Simulation summary

Crystal, Symmetry, Case, Theory, Remark, E_f [eV atom⁻¹], measured
LaSO, Cmce, -, PBE, doubtful: it includes the strain energy of another functional's geometry, -2.61, -
BiSbSeTe2, Pm, -, PBE+D3(BJ), -, -0.23, -
ordered W0.5Mo0.5Te2, P2_1/m, -, PET-OMat-S (machine-learned potential), doubtful: it includes the strain energy of another functional's geometry, -0.17, -
ordered Hf0.5Zr0.5SSe, Cm, -, r2SCAN, doubtful: it includes the strain energy of another functional's geometry, -1.69, -
ordered W0.5Mo1.5PtAg, Pm, -, PBEsol, -, 0.18, -
L21 TiRu2Al, -, -, PBE, doubtful: it includes the strain energy of another functional's geometry, -0.74, -
MnP-type NiSi, Pnma, -, LDA, doubtful: it includes the strain energy of another functional's geometry, -0.54, "formation enthalpy -20.5 kcal/mol (298 K, listed as formation energy)"
W2TaMoSe8, -, 2D sheet, r2SCAN, doubtful: it includes the strain energy of another functional's geometry, -0.70, -
SnSi2Ge3, P3m1, -, PBEsol, doubtful: it includes the strain energy of another functional's geometry, 0.10, -
InGa3PBi3, R3m, -, PET-OMAD-S (machine-learned potential), -, 0.02, -
Sc2Y, R-3m, -, PET-OMAD-S (machine-learned potential), -, 0.04, -
NaCu3TiSe4, P-43m, -, MACE-MPA-0 (machine-learned potential), -, -0.70, -
YB4, P4/mbm, -, PBE, -, -0.60, "formation enthalpy -261.7 kJ/mol (UB4 type, 298 K, reaction calorimetry with Pt)"
Hf2O2STe, P21, -, PBE, doubtful: it includes the strain energy of another functional's geometry, -2.24, -
SrPbCl4, R-3m, -, PBEsol, doubtful: it includes the strain energy of another functional's geometry, -1.88, -
Zr3TaTe8, P2/m, "2D sheet, 1 layer", PBE+D3(BJ), -, -0.59, -
TlInBi2, Pmma, -, SevenNet-0 (machine-learned potential), -, 0.00, -
Ni2CuZn3, P4/mmm, -, BLYP, doubtful: it includes the strain energy of another functional's geometry, -0.09, -
Mg6P3Br2Cl, R32, -, PET-OMAD-S+D3(BJ) (machine-learned potential), -, -0.85, -
ordered W0.75Mo0.25STe0.25Se0.75, Pm, -, LDA, doubtful: it includes the strain energy of another functional's geometry, -0.76, -
Ga2NP, R3m, -, r2SCAN+rVV10, doubtful: it includes the strain energy of another functional's geometry, -0.33, -
Ir2PdNiSi4, Pm, -, PW91, doubtful: it includes the strain energy of another functional's geometry, -0.57, -
Pt2GeSi, Pmma, -, PBEsol, -, -0.53, -
AgCu, C2/m, -, vdW-DF-C09, doubtful: it includes the strain energy of another functional's geometry, 0.11, -